Computed values

Crystal & Space group & System & Functional & Remark & Result \\
\hline
Zr$_4$Rh$_4$AsP$_3$ & P$\bar{4}$3m & - & TASK & doubtful & effective mass of electrons 0.47 mₑ \\
CaFe2Si2 & I4/mmm & +2% uniaxial strain along [100], other dimensions held & TPSS & - & average DOS within approximately ±0.2 eV of the Fermi level 0.722 states/eV per atom; spin polarization near the Fermi level -33.35 %; largest local magnetic moment (spin contribution) 1.677 Bohr magnetons \\
CaIrSn & P4/nmm & at 6 gigapascals & r²SCAN & - & unit-cell parameter a 4.336 angstrom; cell length c 6.882 angstrom; mass per unit volume 9.009 g/cm³; average nearest-neighbor distance 2.787 angstrom; shortest center-to-vertex distance in the Sn coordination polyhedron 2.657 angstrom; maximum distance from Sn to its first-shell neighbors 2.657 angstrom \\
ScGaAl$_2$N$_4$ & R3m & - & PET-OMAD-S+D3(BJ) (machine-learned potential) & - & average volume per atom 11.4 Å^3/atom \\